First-principles data

A neutral Ca vacancy (site 2 of 2) in Ca2MnTaO6 (P21/m) (40-atom cell, from the pure elements) was studied in r²SCAN+rVV10 (remark: doubtful: it includes the strain energy of another functional's geometry), where its E_form equals 7.04 eV.